When the (100) surface of InPO4 in I-4 (5.2 Å film) is calculated with HSE12s, the calculated band-gap energy is 5.15 eV. In experiments on bulk InPO4 (Cmcm), the band gap is 3.8 eV. When Re substituting for Sn in Sr2SnO4 in P42/ncm (1 in 4) is calculated with DFT-PBEsol, the M_tot per cell is 3 Bohr magnetons. We ran r²SCAN+rVV10 on S on the O site (S_{O}) (site 1 of 3) in Rb2NaMnO4 in P2_1/m (1 out of 16) and found that its substitution energy E_sub is 2.04 eV. When Sn substituting for Si in LiSr2SiO4F in P21/m (1 in 4) is calculated with r²SCANh, the calculated width of the largest electronic gap close to E_F is 4.809 eV and the calculated E_LUMO − E_HOMO is 4.809 eV. We ran GW (G₀W₀@r²SCAN) on the (0 0 1) facet of tetragonal barium molybdate (slab thickness = 9.5 Å) and found that its calculated direct band gap is 7.118 eV. In experiments on bulk BaMoO4 (scheelite, I41/a), the optical gap is 4.3 eV (powder, solid-state synthesis at 900 C, crystallite size 154 nm, UV-Vis absorption). When the (1 1 0) facet of LaYRuCu in F-43m (slab thickness = 12.2 Å) is calculated with HSEsol+SOC, the average DOS within approximately ±0.2 eV of the Fermi level is 0.544 states/eV per atom. When LiAlSiGeO6 in P2 is calculated with HLE16, the calculated band-gap energy is 5.51 eV. When a neutral vacancy on the W sublattice (V_{W}) in WMo7 in P4/mmm (32 atoms per supercell) is calculated with DFT-PBEsol (remark: doubtful), the average DOS within approximately ±0.4 eV of the Fermi level is 0.611 states/eV per atom. We ran r²SCAN+D3(BJ)-ATM on the (110) surface of Ti6N5 in C2/m (12.8 Å film) and found that its average DOS within approximately ±0.2 eV of the Fermi level is 0.486 states/eV per atom. When neutral Sc on the Pd site (Sc_{Pd}) in ScTiPd2 in P4/mmm (32 atoms per supercell) is calculated with DFT-r2SCAN, the average nearest-neighbor outward relaxation at the defect site is 0.033 Å and the displacement d_max of the most displaced host atom is 0.405 Å. When Cs2KRhCl6 in Fm-3m is calculated with DFT-HSE06, the calculated band-gap energy is 3.45 eV. When the (001) surface of Cu2HfS2Se in C2/m (13.3 Å film) is calculated with r²SCAN+rVV10 (remark: doubtful: it includes the strain energy of another functional's geometry), the E_surf is 0.57 J/m2. When a neutral Ta vacancy (site 2 of 4) in Ta4V2C3 in P3m1 (36-atom cell) is calculated with MS-B86bl, the average DOS within approximately ±0.4 eV of the Fermi level is 0.500 states/eV per atom. When neutral Au on the Ti site (Au_{Ti}) (8-fold site) in Ti2Pd2Au2InAl in P-4m2 (32 atoms per supercell) is calculated with DFT-PBEsol (remark: doubtful: the average over energy may be far from the value at the Fermi level itself, and can even change the other way), the average DOS within approximately ±0.4 eV of the Fermi level is 0.589 states/eV per atom. We ran DFT-HSE06 on the (1 1 0) facet of V3Mo2Rh in P4/mmm (slab thickness = 4.3 Å) and found that its calculated band-gap energy is 0.00 eV. When the (100) surface of Zn6S5Se in C2 (17.2 Å film) is calculated with TM (remark: doubtful: it includes the strain energy of another functional's geometry), the E_surf is 0.55 J/m2.